Simulation summary

When a surface C atom (bonded to 3 H, and to C of the adsorbate; 1.8 Å above the adsorbate-free surface's top heavy atom) beside reacted acetylacetone (enol) (turned into C6H11O2 (with CH3 from the slab, on Si)) on α-cristobalite SiO2(101) with a surface Si–CH3 density of 4.9 nm⁻² (coverage 0.61 per nm²) is calculated with HSE06 ΔSCF on r2SCAN+rVV10 geometries (remark: its lab check passed, but had no case like this; other products may be lower), the core-level C 1s binding energy (from the vacuum level of the adsorbate-free surface, calibrated to one measured line) is 289.56 eV.